Calculated properties

According to r²SCAN, Ag at the Fe position (AgFe) in naquite (FeSi) (1 in 32) has a substitution energy E_sub of 1.75 eV.